Computed values

With r2SCAN ΔSCF on r2SCAN+rVV10 geometries, we obtain for a surface Zn atom (bonded to 3 F and O, and to O of the adsorbate; 1.3 Å below the adsorbate-free surface's top heavy atom) beside reacted hexafluoroacetylacetone (enol) (split into C5HF6O2 (on Zn) and H (on O)) on wurtzite ZnO(101̄0) fluorinated to 11.9 F/nm² (θ = 0.75 nm⁻²) (remark: its lab check passed, but had no case like this; the surface is metastable, as it has a lower form; its calibration, in a metal, may not carry over; other products may be lower) a core-level Zn 2p3/2 binding energy (from the vacuum level of the adsorbate-free surface, calibrated to one measured line) of 1028.32 eV.

With PBEsol ΔSCF on r2SCAN+rVV10 geometries, we obtain for a Zn atom (in CH3Zn; bonded to C, and to Ge of the surface) of reacted ZnMe2 (split into CH3Zn (on Ge) and CH3 (on Si)) on Si₀.₅Ge₀.₅(100)-(2×1) slab whose dimer atoms each carry one H (θ = 0.82 nm⁻²) (remark: its lab check passed, but had no case like this; one random arrangement of the alloy; its calibration, in a metal, may not carry over; other products may be lower) a core-level Zn 2p3/2 binding energy (from the vacuum level of the adsorbate-free surface, calibrated to one measured line) of 1027.17 eV.